C<sub>22</sub>H<sub>32</sub>O<sub>4</sub> in P-1, no. 2 was studied in PBEsol+D3(BJ), where its calculated band gap equals 2.75 eV.

Within hybrid DFT (HSE06), Ga<sub>5</sub>N<sub>2</sub>PAs<sub>2</sub> in R3m, no. 160 (remark: doubtful: it includes the strain energy of another functional's geometry) is found to have a formation energy of -0.20 eV/atom.

Within DFT (r2SCAN), Cr<sub>5</sub>B<sub>3</sub> in I4/mcm, no. 140 (strained +1.12% in shear between [001] and [100]) is found to have a density of states within about 0.4 eV of the Fermi level of 0.748 states/eV per atom, an energy relative to the unstrained cell of 0.810 meV/atom and a shear stress of 2.553 GPa.

Sn<sub>2</sub>Pb<sub>5</sub>Se<sub>7</sub> in Immm, no. 71 (43% unlike-species pairs, Immm ordering) was studied in GFN1-xTB (tight binding), where its lowest optical phonon at the zone centre (negative if imaginary) equals 19.81 cm⁻¹.

Within AM05, Co3Mo in P63/mmc (on the lattice of Co3Ni) is found to have a calculated band gap of 0.00 eV.

BiFeTe in P2<sub>1</sub>/c, no. 14 (in the FeSbTe lattice) was studied in revTPSS (remark: doubtful), where its mean electron effective mass equals 0.82 m_e.

NbGeC<sub>2</sub> in P3m1, no. 156 (in the NbSiC<sub>2</sub> lattice) was studied in WC, where its density of states within about 0.4 eV of the Fermi level equals 0.331 states/eV per atom.

Within r2SCAN+D3(BJ), WRe2S2Se4 in Cm is found to have a mean distance from the Re site to its 6 nearest neighbours of 2.473 Å.